Simulation summary

- Mg solute atom at the Σ3 (112) symmetric tilt grain boundary about [1-10] in fcc Al, 1 solute atom per 0.78 nm²: RPBE (remark: the same calculation in r2SCAN missed its lab check) segregation energy from a substitutional site in bulk Al (negative if bound) (most stable site) -0.21 eV